Calculated properties

At the r²SCAN+rVV10 level, a cluster of 3 platinum atoms on the tungsten (110) surface with half a monolayer of oxygen ordered (2×1) in threefold hollow sites (most stable 3D or vertical isomer) shows a min. d(Pt–Pt), intracluster of 2.48 angstrom, a shortest bond length to surface W of 2.50 angstrom, a total Bader charge of the cluster of -1.21 e, a total Hirshfeld spin moment of the cluster of 0.0 Bohr magnetons and a cluster–substrate binding energy excluding the relaxation of the detached cluster (positive = bound) of 9.07 eV.